First-principles data

When an O–O defect pair (O_i–O_i) in monoclinic HfO2 (charge +1, spin 1/2, about C1 symmetry, nucleus: O with 3 Hf at 2.07 to 2.13 Å and 1 O at 2.20 Å, 2.2 Å from the atom with the most spin) is calculated with DFT-HSE06, the ¹⁷O A-tensor eigenvalue of smallest magnitude is -2.39 MHz, the ¹⁷O principal hyperfine coupling constant (middle by magnitude) is -2.74 MHz, the largest-magnitude principal value of the ¹⁷O hyperfine tensor is -94.1 MHz and the core spin-polarisation contribution to A_iso(¹⁷O) is 25.9 MHz.

We ran DFT-HSE06 on N on O's site next to interstitial Cu in α-quartz SiO2 [P3221] (charge +2, spin 1, about C1 symmetry, nucleus: O with 2 Si at 1.59 to 1.63 Å, 2.61 Å from the atom with the most spin) and found that its ¹⁷O A-tensor eigenvalue of smallest magnitude is -3.19 MHz, its ¹⁷O principal hyperfine coupling constant (middle by magnitude) is -3.51 MHz, its largest-magnitude principal value of the ¹⁷O hyperfine tensor is -15.0 MHz and its core spin-polarisation contribution to A_iso(¹⁷O) is 3.11 MHz.

When an O interstitial (O_i) in alpha-Al2O3 [R-3c] (charge +2, spin 1, about C1 symmetry, nucleus: O with 4 Al at 1.87 to 2.03 Å, 2.29 Å from the atom with the most spin) is calculated with DFT-HSE06 (remark: a lower, rearranged state exists; the ground state is unsure), the ¹⁷O A-tensor eigenvalue of smallest magnitude is 0.16 MHz, the ¹⁷O principal hyperfine coupling constant (middle by magnitude) is 0.53 MHz, the largest-magnitude principal value of the ¹⁷O hyperfine tensor is -20.2 MHz and the core spin-polarisation contribution to A_iso(¹⁷O) is 5.55 MHz.

We ran DFT-HSE06 on a N–Li defect pair (NO–LiZn) in InGaZnO4 [P2/m] (Ga and Zn ordered in rows, charge -1, spin 1/2, on the O site with 2 Ga and 2 Zn at a mean 2.03 Å, about Cs symmetry, nucleus: O with 1 Zn at 2.05 Å and 3 In at 2.15 Å, 2.9 Å from the atom with the most spin) and found that its ¹⁷O A-tensor eigenvalue of smallest magnitude is -4.45 MHz, its ¹⁷O principal hyperfine coupling constant (middle by magnitude) is -4.75 MHz, its largest-magnitude principal value of the ¹⁷O hyperfine tensor is -14.8 MHz and its core spin-polarisation contribution to A_iso(¹⁷O) is 2.45 MHz.

When Ga-site Fe (FeGa) in beta-Ga2O3 [C2/m] (charge +1, spin 2, on the Ga site with 6 O at a mean 2.00 Å, about C1 symmetry, nucleus: O with 1 Fe at 1.84 Å and 2 Ga at 1.90 to 2.06 Å, 1.84 Å from the atom with the most spin) is calculated with DFT-HSE06 (remark: the ground state is unsure), the ¹⁷O A-tensor eigenvalue of smallest magnitude is 1.42 MHz, the ¹⁷O principal hyperfine coupling constant (middle by magnitude) is -8.68 MHz, the largest-magnitude principal value of the ¹⁷O hyperfine tensor is -14.1 MHz and the core spin-polarisation contribution to A_iso(¹⁷O) is 1.06 MHz.